amorphous InGaO_x (In/Ga = 1/5), O atom (neighbours Ga at 1.82 Å (which has 4 O), Ga at 1.97 Å (4 O), In at 2.10 Å (5 O); 2.28 Å from the defect) at an O vacancy (charge +2; the missing O was bonded to 1 In and 2 Ga; nearest metals Ga at 2.2 Å, In at 2.3 Å, Ga at 2.7 Å, Ga at 2.9 Å and Ga at 3.3 Å), broadened by 1 eV, energy scale aligned to the experimental peak of ZnO by r²SCAN with a full core hole (remark: such values missed their lab check; a learned potential made the glass) -> O K-edge onset energy (σ = 0.25 Mb) 532.44 eV, centre of gravity of the oxygen K-edge X-ray absorption spectrum over 528–548 eV 538.47 eV, photon energy of the 1st of 2 absorption maxima at the oxygen K edge 534.1 eV, O K-edge absorption peak energy (2nd of 2 peaks) 537.7 eV
pristine Ru(0001), band of the symmetric Ru-Si stretch of Si bonded to three Ru (one mode per cell) at the reacting site after the step SiH2Cl* → SiH2* + Cl* (earlier: SiH2Cl2 dissociates at its bond to Cl), 1.0 nm² supercell by rev-vdW-DF2 (remark: such values missed their lab check in r2SCAN+rVV10; two H had left the Si atom beforehand, which the equation doesn't show; the product may have lower forms) -> harmonic normal-mode frequency 366 1/cm